Calculated properties

Ni3Zn5 in Cmmm; r²SCAN+DMFT at 600 K with a fixed double counting, paramagnetic, with an assumed rate for phonons (remark: with mostly assumed scattering); ρ_DMFT(600 K) 18 uOhm cm
Fe6Co in R-3m; r²SCAN+DMFT at 600 K with a fixed double counting, paramagnetic, with an assumed rate for phonons; ρ_DMFT(600 K) 65 uOhm cm; DFT+DMFT thermopower S(600 K) -0.1 μV K⁻¹
layered perovskite Sr2RuO4 in I4/mmm; r²SCAN+DMFT at 600 K, paramagnetic, with an assumed rate for phonons; ρ_DMFT(600 K) 175 uOhm cm
DyZr3Ir2 in Pmc21; r²SCAN+DMFT at 600 K with a fixed double counting, paramagnetic, with an assumed rate for phonons (remark: with mostly assumed scattering); ρ_DMFT(600 K) 75 uOhm cm; DFT+DMFT thermopower S(600 K) -6 μV K⁻¹